LAK on r²SCAN geometries predicts that a Ga atom (bonded to 5 O at 1.91 to 2.14 Å) in indium gallium oxide (amorphous, 3 In per 1 Ga) (sample 4, generated by quenching, no defect introduced) (remark: such values missed their lab check; a learned potential made the glass) has a quadrupole interaction constant C_Q of the ⁷¹Ga nucleus of 23.6 MHz.
RPBE//rev-vdW-DF2 predicts that SiH₄(a) → SiH₃(a) + H(a) on the Rh(111) surface with a preadsorbed chlorine density of 7.0 atoms/nm² (A = 1.01 nm²) has a saddle-point energy with respect to the gaseous reactant of -0.16 eV.
DFT-r2SCAN gives a Ta dopant on a Zn site (TaZn) in ZnO (charge +3, atom: Zn with 3 O at 1.90 Å, 5.4 Å from the defect) a ground-state q_Bader(Zn) of 1.23 e and a defect-induced change in the Bader charge on zinc of -0.04 e.
ωB97M-V//ωB97X-D3(BJ) predicts that the gas-phase dissociation ZrCl2(OiPr) → ZrCl(OiPr) + Cl (remark: not checked against measurements; a ground state's spin is unsure) has a BDE(0 K) of 5.43 eV.
r²SCAN+rVV10 predicts that Fe_Mo–V_S complex in free-standing monolayer 2H-MoS₂ (remark: such values missed their lab check) has a trap level Et − Ev (0/+1) of 0.20 eV, a trap depth Ec − Et (0/+1) of 1.57 eV, an ε(+1/0) vs. vacuum of -5.96 eV, a trap level Et − Ev (-1/0) of 1.28 eV, a trap depth Ec − Et (-1/0) of 0.49 eV and an ε(0/-1) vs. vacuum of -4.88 eV.
r²SCAN on r²SCAN+rVV10 geometries predicts that a surface Mo atom (bonded to 10 Mo, and to Si of the adsorbate; level with the adsorbate-free surface's top heavy atom; one of 2 alike) beside reacted Si(nPr)Cl3 (split into C3H7Si (on Mo) and 3 × Cl (on Mo)) on clean Mo(110) surface (adsorbed at an areal density of 0.89/nm²) (remark: other products may be lower) has a Bader atomic charge q(Mo) in the electronic ground state of 0.00 e and a Bader charge of Mo with the core hole (hole charge included) of -0.48 e.
ωB97M-V//ωB97X-D3(BJ) gives the gas-phase dissociative ionization e⁻ + c-C5HF7 → C5HF6⁺ (SMILES F[C]1C(F)=CC(F)(F)C1(F)F) + F + 2 e⁻ (parent molecule: 1,3,3,4,4,5,5-heptafluorocyclopentene) a minimum energy thermochemically required for the reaction at 0 K of 13.33 eV.
DFT-r2SCAN gives an O atom (bonded to 2 In and 2 Ga; 3.96 Å from the defect) at an O vacancy holding two H (charge +2; as one H on metal and a hydroxyl; the missing O was bonded to 1 In and 3 Ga; nearest metals Ga at 1.9 Å, Ga at 2.2 Å, Ga at 2.3 Å, In at 2.5 Å and Ga at 3.6 Å) in indium gallium oxide (amorphous, 1 In per 5 Ga) (remark: such values missed their lab check; a learned potential made the glass; the sign means little, as η is near 1) an electric quadrupole coupling constant C_Q of the O-17 nucleus of -2.02 MHz and an asymmetry parameter of the nuclear quadrupole interaction of 0.93.
DD-RSH-CAM predicts that interstitial Mg in 1T-HfS2 (P-3m1) (remark: a further charge may be stable; a lower state may be missing; this method missed its lab check) has a highest stable charge q of 2 e and a lower end of the stable charge-state range of 0.00 e.
PBEsol + transition-state theory with r²SCAN vibrations predicts that the Sc vacancy on Al-terminated L12 Al3Sc(210) (unreconstructed, termination with the lowest surface energy) (remark: the same calculation in r2SCAN missed its lab check on pure metals' adatoms; its lowest form is Al vacancy plus Sc vacancy plus Al adatom; a lower form of the defect may exist; this ideal face wouldn't be stable in equilibrium) has a decimal logarithm of the defect diffusivity in cm²/s for surface migration along [001] at 300 °C of -23.6, a log₁₀ δD (surface mass transport, cm³/s, 100 °C, along [001], stoichiometric) of -52.3, a log₁₀ δD (surface mass transport, cm³/s, 300 °C, along [001], stoichiometric) of -37.0 and a log₁₀ δD (surface mass transport, cm³/s, 400 °C, along [001], stoichiometric) of -32.8.
r²SCAN+rVV10//rev-vdW-DF2 predicts that the dissociation of adsorbed RuO(OH) into adsorbed RuO₂ and H on Ru(0001) (remark: this method puts whole depositions too far uphill) has a reaction energy with each species adsorbed separately of -0.06 eV.
DFT-PBEsol gives Li/In co-substituted wurtzite ZnO with cation-site fractions of 4.17% Li and 4.17% In (fully relaxed, single Zn₄₄Li₂In₂O₄₈ SQS) (remark: not checked against measurements) a lattice parameter a of 3.240 Å and a c-axis lattice parameter of 5.215 Å.
ωB97M-V//r²SCAN+rVV10 gives the reaction O-H* + MoO2Cl2 → O-MoO2Cl* + HCl on OH-functionalized 4H-SiC(0001) with one group on each top-layer Si atom (supercell area of 0.98 nm²) (remark: r2SCAN+rVV10 missed its lab check on barriers; a higher saddle may lie on the way; a lower path may exist; on the hexagonally stacked one of this polytype's two terraces) an apparent activation energy relative to the separated reactants of 0.42 eV.
DFT-HSE06 gives wurtzite ZnO with Na on 4.17% of the cation sites and Y on 4.17% of the cation sites (stress-free, one quasi-random Zn44Na2Y2O48 cell) (remark: not checked against measurements) a static dielectric tensor component ε11 = ε22 at constant strain (3 ∥ c) of 8.16 and an ε∥(0) for E ∥ c at fixed strain of 9.76.
ωB97M-V without VV10//ωB97X-D3(BJ) predicts that gaseous PbO (name: lead monoxide) has a total dipole moment of 4.97 D.
r²SCAN+rVV10//rev-vdW-DF2 gives the reaction CH3N(CH)CH2* → CH3NCH2* + CH* on Al/Rh-terminated RhAl(110) (remark: not checked against measurements) a reaction energy with each species adsorbed separately of 0.39 eV.
B2GP-PLYP-D3(BJ)//ωB97X-D3(BJ) gives gaseous MoCl4(OEt)⁻ (triplet, anion of: tetrachloro(ethoxo)molybdenum) (remark: the singlet is spin-contaminated, so the true gap is probably about twice this) a S–T gap E_singlet − E_triplet (without ZPVE) of 0.37 eV.
DFT-r2SCAN gives Mg-substituted wurtzite GaN, 12.5% on cation sites, with 4.17% of N sites vacant to compensate (unstressed, one Ga₄₂Mg₆N₄₆ SQS, uniform polarity inversion across the flat-layer hexagonal state) a c-axis spontaneous polarization, half the polarization change on switching of 122.3 μC/cm².
ωB97M-V//ωB97X-D3(BJ) gives the gas-phase silylation Mo((CH3)3CN)2(N(CH3)2)2 + SiH4 → Mo((CH3)3CN)2(N(CH3)2)(SiH3) + HN(CH3)2 (remark: not checked against measurements) a singlet TS enthalpy relative to isolated reactants (T = 298 K) of 124.5 kJ mol⁻¹.
DFT-r2SCAN gives wurtzite-type Al₀.₆₇Sc₀.₃₃N containing Ti at 12.5% of cation sites and charge-balancing cation vacancies at 4.17% of cation sites (fully relaxed, single Al₂₄Sc₁₆Ti₆N₄₈ SQS) (remark: the same calculation in r2SCAN+rVV10 missed its lab check) an ion-clamped dielectric constant perpendicular to c of 5.51 and a high-frequency relative permittivity ε∞ along c of 5.94.
DFT-r2SCAN gives interstitial N in Zr (P63/mmc) (under 1 bar of N2, if no compound forms) (remark: this method missed its lab check on heats of solution; beyond the dilute limit, so only a formal value) a log₁₀ solubility of N (N/host atomic ratio) at 100 °C of 51.7, a log₁₀ solubility of N (N/host atomic ratio) at 400 °C of 26.7 and a log₁₀ solubility of N (N/host atomic ratio) at 800 °C of 15.2.
HSE06 (relaxed in HSE06) gives the interstitial O₂ molecule in InGaZnO₄ (amorphous, 270 K/ps cooling) (site bordering a void, geometry at charge 0: spin-triplet O₂, both O atoms without metal bonds) (remark: a learned potential made the glass; not checked against measurements, and a related check on crystals missed; one site in one model) a trap depth Ec − Et (-2/0) of 0.27 eV, a trap depth Ec − Et (-1/0) of 0.28 eV and a trap depth Ec − Et (-2/-1) of 0.26 eV.
ωB97M-V//ωB97X-D3(BJ) gives the gas-phase ion-pair formation e⁻ + SiMe3(StBu) → SiMe3⁺ + StBu⁻ + e⁻ (remark: not checked against measurements) a minimum energy thermochemically required for the reaction at 0 K of 7.93 eV.
ωB97M-V//r²SCAN+rVV10 predicts that the reaction APTES → SiC9H23NO3* (in which the surface's N-Si bond parts; APTES = (3-aminopropyl)triethoxysilane) on amorphous Si₃N₄, surface groups: 4.3 NH₂/nm² + 4.3 NH/nm² (supercell area of 1.16 nm²) (remark: r2SCAN+rVV10 missed its lab check on barriers; its edge-sharing tetrahedra may be unusually reactive; one patch of a glass that a learned potential made; the slab has a lower form) has an apparent activation energy relative to the separated reactants of 0.09 eV.